Simulation summary

- SiO2(101) (α-cristobalite, 4.9 single silanols/nm²), band of the skeletal bend at N bonded to two C, Hf and Si (one mode per cell) at the reacting site after the step Hf-O-H* + SiH(NMe2)3 → Hf-O-SiH(NMe2)2* + HNMe2 (earlier: HfCl4 binds at O-H and loses Cl as HCl, then H2O replaces the grafted group's Cl with OH, releasing HCl (three times)), 1.6 nm² cell: r2SCAN+rVV10 (remark: not checked against measurements; the product may have lower forms) out-of-plane IR intensity per cell 1.6 km/mol